Calculated properties

r²SCAN predicts that the (010) surface of TaWB2 (Pmc21) has an electron work function of 4.21 eV.

r²SCAN gives a (017) slab of orthorhombic Ni3Rh2 (Immm, no. 71) an electron work function of 4.79 eV.

r²SCAN gives a (001) slab of tetragonal W5Ge (P4/nmm, no. 129) an electron work function of 4.53 eV.

r²SCAN predicts that a (10-12) slab of hexagonal ZrAgZn (P63/mmc, no. 194) has an electron work function of 4.02 eV.

r²SCAN predicts that a (110) slab of tetragonal PtZn3 (I4/mmm, no. 139) has an electron work function of 4.40 eV.

r²SCAN gives the (2-1-12) surface of IrPd8Au3Sb12 (P-31m) an electron work function of 4.66 eV.

r²SCAN predicts that a (0001) slab of trigonal Co2CuTe (P-3m1, no. 164) has an electron work function of 4.40 eV.

r²SCAN predicts that a (01-11) slab of trigonal NiCu2Al3 (P-3m1, no. 164) (ISPIN = 1) has an electron work function of 4.56 eV.

r2SCAN+rVV10 predicts that a (11-23) slab of rhombohedral Li3Sr2Bi (R-3m, no. 166) has an electron work function of 2.77 eV.

r²SCAN predicts that the (111) surface of NiB (Cmcm) (no spin) has an electron work function of 5.28 eV.

r²SCAN predicts that the (20-3) surface of ScZr2Ni2 (C2/m) (no spin) has an electron work function of 3.28 eV.

r²SCAN gives a (010) slab of orthorhombic ReGaSi (Fdd2, no. 43) an electron work function of 4.50 eV.

r2SCAN+rVV10 gives a (100) slab of tetragonal Sc3RuBr4 (I4/m, no. 87) an electron work function of 4.29 eV.

r2SCAN+rVV10 gives a (001) slab of triclinic SnNb2SeS4 (P-1, no. 2) an electron work function of 6.14 eV.

r²SCAN gives the (130) surface of Ba5O4 (I4/m) an electron work function of 2.28 eV.

r²SCAN gives a (331) slab of L21 Ni2NbSn (ISPIN = 1) an electron work function of 4.60 eV.

r²SCAN predicts that the (0001) surface of Sc4TaC4 (R-3m) has an electron work function of 3.76 eV.

r²SCAN predicts that the (10-12) surface of Ti2BN (P63/mmc) has an electron work function of 3.75 eV.

r²SCAN gives the (211) surface of Sc2GaSi2 (P4/mbm) an electron work function of 4.11 eV.

r²SCAN predicts that a (11-20) slab of trigonal LiCuAl (P3m1, no. 156) has an electron work function of 3.78 eV.

r²SCAN predicts that a (0001) slab of hexagonal BaPtSb (P-6m2, no. 187) has an electron work function of 1.41 eV.

r²SCAN predicts that a (11-22) slab of hexagonal Nb5GaGe3 (P63/mcm, no. 193) has an electron work function of 4.32 eV.

r²SCAN predicts that a (113) slab of tetragonal Mg3Pd13Si2 (P4/mmm, no. 123) has an electron work function of 4.62 eV.

r²SCAN gives a (21-31) slab of AlB2-type gadolinium diboride an electron work function of 2.87 eV.

r²SCAN predicts that a (101) slab of orthorhombic ScWB3 (Cmcm, no. 63) has an electron work function of 4.05 eV.

r²SCAN gives the (103) surface of Li2TaO3 (Immm) an electron work function of 2.18 eV.

r²SCAN gives the (0001) surface of Y3Zr2Sn3 (P63/mcm) an electron work function of 3.17 eV.

r²SCAN gives a (201) slab of tetragonal CaB2C2 (P4/mbm, no. 127) an electron work function of 4.02 eV.

r²SCAN gives a (001) slab of orthorhombic Mo4InB4 (Immm, no. 71) an electron work function of 4.46 eV.

r²SCAN predicts that a (101) slab of tetragonal BaSrScGaSnO3 (P4/nmm, no. 129) has an electron work function of 2.81 eV.

r²SCAN gives a (10-10) slab of hexagonal Ti3CrC4 (P63/mmc, no. 194) an electron work function of 4.12 eV.

r²SCAN predicts that a (10-17) slab of rhombohedral Hf5W2C6O2 (R-3m, no. 166) has an electron work function of 4.17 eV.